hexagonal MnAl5 in P-62m; vdW-DF3-opt1; calculated E_gap: 0.0 eV